Simulation summary

| crystal | case | method | remark | result |
|---|---|---|---|---|
| monoclinic hafnia | substitutional nitrogen on the oxygen site next to substitutional tantalum on the hafnium site, ground-state configuration in each charge state | HSE06 | the pair may not be bound; the supercell may bias an open shell's anisotropy; not checked against measurements | lowest principal value of the force dipole tensor at defect charge q = +3, Fermi level at the top of the valence band (positive when it dilates the crystal) -5.3 eV; intermediate principal double-force moment of the defect (elastic dipole, positive = expansive), charge +3, Fermi level at the top of the valence band 0.6 eV; highest principal component of the elastic dipole tensor, P_max (charge state +3, Fermi level at the valence band maximum, positive for expansion of the host) 9.6 eV |
| theta-aluminum oxide | palladium interstitial, in the lowest-lying minimum on its diffusion path | HSE06 | a rival form or path lies close; not checked against measurements | lowest principal value of the force dipole tensor at defect charge q = +2, Fermi level at the top of the valence band (positive when it dilates the crystal) 2.3 eV; intermediate principal double-force moment of the defect (elastic dipole, positive = expansive), charge +2, Fermi level at the top of the valence band 20.3 eV; highest principal component of the elastic dipole tensor, P_max (charge state +2, Fermi level at the valence band maximum, positive for expansion of the host) 35.0 eV |